DFT results

Formula, Space group, Theory, Result
Al2 Pd1 Pt1, Fm-3m, r²SCAN, ΔE_f -1.0 eV per atom
antiperovskite Ho₃InN, -, r²SCAN, shear modulus 73.7 GPa; Young's modulus of elasticity 177 GPa; Poisson ratio 0.20; crystal density 9.60 g/cm³; bulk modulus 97.7 GPa; A_U 0.02
Cs2CaVCl6, Fm-3m, r2SCAN+U+rVV10, Cs 5p orbital occupancy per atom 6.0; band center ε_5p − E_VBM of occupied Cs states -7.84 eV; V 3d orbital occupancy per atom 3.6; band center ε_3d − E_VBM of occupied V states -0.95 eV; Cl 3p orbital occupancy per atom 5.7; band center ε_3p − E_VBM of occupied Cl states -3.31 eV
YZr2F11, Ibam, r²SCAN, electron effective mass 3.00 m_e